Calculated properties

UAl3 (space group Pm-3m) / HSEsol / spin moment at the U site 2.38 μB